DFT results

| crystal | space group | functional | E_f [eV per atom] |
|---|---|---|---|
| Mg₅STe₅Zn | P3m1, No. 156 | PET-OMat-S+D3(BJ) (machine-learned potential) | -0.82 |